Calculated properties

1. Os3Si in Fm-3m: hybrid DFT (HSE06) electronic DOS in a window of about ±0.2 eV centered on the Fermi energy 0.524 states/eV per atom, average vF 2.243 10⁵ m/s, single-crystal elastic constant C11 167.2 GPa, single-crystal elastic constant C12 425.1 GPa, single-crystal elastic constant C44 109.5 GPa
2. Cd₃Sn₂S₃Te₂ in #160: hybrid DFT (HSE06) electronic DOS in a window of about ±0.2 eV centered on the Fermi energy 0.030 states/eV per atom
3. Ta₂SnS₄Se₂ in #156, -1.2% biaxial strain in the (0001) plane: OFR2 electronic DOS in a window of about ±0.2 eV centered on the Fermi energy 0.701 states/eV per atom
4. PdAu₂ in #12: DFT-PBEsol electronic DOS in a window of about ±0.2 eV centered on the Fermi energy 0.372 states/eV per atom
5. Zn₃SnS₄ in #221: TASK electronic DOS in a window of about ±0.2 eV centered on the Fermi energy 0.139 states/eV per atom
6. YPd in Cmcm: DFT (r2SCAN) electronic DOS in a window of about ±0.2 eV centered on the Fermi energy 0.662 states/eV per atom, average vF 4.844 10⁵ m/s, Hill-averaged shear modulus GH 27.81 GPa, VRH Young's modulus 75.56 GPa, νH 0.358, polycrystalline P-wave velocity 4.169 km s⁻¹
7. ZrCo₇ in #187: DFT (r2SCAN) electronic DOS in a window of about ±0.2 eV centered on the Fermi energy 0.978 states/eV per atom, spin polarization around the Fermi energy -71.71 %, single-crystal elastic constant C11 123.0 GPa, single-crystal elastic constant C12 290.6 GPa, single-crystal elastic constant C13 137.6 GPa, single-crystal elastic constant C33 256.3 GPa
8. Ru₄IrCoSi₂ in #115: hybrid DFT (HSE06) electronic DOS in a window of about ±0.2 eV centered on the Fermi energy 0.279 states/eV per atom, spin polarization around the Fermi energy 2.29 %, maximum local spin moment 2.130 Bohr magnetons
9. CaCoPd₂Ga₄ in #166, on the lattice of CaCoNi2Ga4: DFT (r2SCAN) electronic DOS in a window of about ±0.2 eV centered on the Fermi energy 0.459 states/eV per atom
10. V₂MoFe in #225: r2SCAN+SOC electronic DOS in a window of about ±0.2 eV centered on the Fermi energy 0.396 states/eV per atom
11. Y₅Ga₄ in #12, on the lattice of La5Ga4: MGGAC electronic DOS in a window of about ±0.2 eV centered on the Fermi energy 0.685 states/eV per atom
12. FePt₄Zn in #123, -1.5% biaxial strain in the (001) plane: hybrid DFT (HSE06) electronic DOS in a window of about ±0.2 eV centered on the Fermi energy 0.343 states/eV per atom, spin polarization around the Fermi energy -21.11 %, maximum local spin moment 3.502 Bohr magnetons